Simulation summary

HSE06 run on ordered Rb0.5Na1.5Lu2HfO6 in C2/m finished: theoretical bandgap = 5.82 eV
r²SCAN run on PrNi in Cmcm, (010) surface, no spin finished: surface formation energy = 0.70 J m-2
GGA-PBEsol run on Re7CN2 in P-6m2 finished: compression modulus = 424 GPa
HSE06 run on MgSe in P63/mmc finished: theoretical bandgap = 2.93 eV; vs expt.: MgSe (zinc blende, F-43m): band gap = 4.05 eV (300 K)
r2SCAN+rVV10 run on W3SeF16 in P-1, neutral Va_W, W-rich growth conditions finished: formation energy = 4.79 eV
r²SCAN run on ZrCuGe2 in P4/nmm finished: V/N = 16.5 A^3/atom
HSE06 run on GaTi4Ge2SbO16 in Pmma finished: theoretical SOC-corrected band gap = 1.41 eV
GGA-PBEsol run on In6Hf3Zr6N13 in P2/m finished: formation energy = -1.24 eV/atom